Q: What does r2SCAN with independent particles and vdW-DF-cx's gap, at long wavelengths give for trigonal ordered In0.25Ga0.75Se0.25S0.75 (P3m1) (gap: own, wavelength: 589, thickness: 500)?
A: The long-wave refractive index by independent particles is 2.79 and the long-wave birefringence by independent particles is 0.080.

Task: estimate the r2SCAN+rVV10 result for hexagonal Sr3RhPt2 (P63/mcm).
Answer: highest plasma frequency 5.69 eV and ratio of the highest to the middle plasma frequency 2.9